DFT results

compound; symmetry; system; functional; remark; result
AuCuGaAl; Cmme, No. 67; -; r2SCAN; -; density of states within about 0.2 eV of the Fermi energy 0.264 states/eV per atom
Ag2AsPN4; I-4, No. 82; -; PBEsol; -; "shear modulus (VRH average) 60.77 GPa; isotropic Young's modulus in the Voigt–Reuss–Hill (VRH) scheme 163.0 GPa; highest Gamma-point phonon wavenumber of the calculated cell 939.8 1/cm; energy of mixing ΔE_mix (reference states: AgPN2 and AgAsN2, both in space group I-42d) 4.545 meV per atom; VRH Poisson's ratio 0.341; v_L (polycrystal) 6.137 km s⁻¹"
Ba2GaNbO6; Fm-3m, No. 225; +3% biaxial (111) strain at constant perpendicular cell length; r²SCAN+D3(BJ)-ATM; without LO-TO splitting; ω_max(Γ) 711 1/cm
Ca5Te3SSe; Cm, No. 8; keeping the Sr5Te3SSe lattice; HSE06; -; theoretical direct gap E_g,dir 2.994 eV
Cu4TeSe5; I4/m, No. 87; -; PBEsol; -; "elastic stiffness constant C33 161.4 GPa; elastic stiffness constant C44 23.63 GPa; VRH Poisson's ratio 0.329; v_L (polycrystal) 4.420 km s⁻¹; isotropic aggregate V_S 2.233 km s⁻¹; θ_D from the mean sound velocity 284.6 K"
Na3NbSe4; I-43m; -; LDA; -; theoretical bandgap energy 1.2 eV
Li2PbSSe2; Cmc21, No. 36; -; optB88-vdW; -; enthalpy of formation -0.8 eV/atom
In2AlBAs4; Amm2, No. 38; (001) in-plane biaxial strain of +2.25%; PBEsol; -; lowest zone-center optical phonon frequency (negative if imaginary) 45.15 1/cm
Cd6SeS5; P-62m, No. 189; -; HSEsol; -; theoretical direct gap E_g,dir 1.342 eV
Cr3WSi8; C222, No. 21; -; r2SCAN; -; "density of states within about 0.4 eV of the Fermi energy 0.250 states/eV per atom; highest Gamma-point phonon wavenumber of the calculated cell 488.2 1/cm"
CsRbZnS; F-43m, No. 216; -; TASK; -; m_e* 0.44 m_0
Ti3Se; Cmcm; on the lattice of Ti3S; r2SCAN; -; density of states within about 0.2 eV of the Fermi energy 0.640 states/eV per atom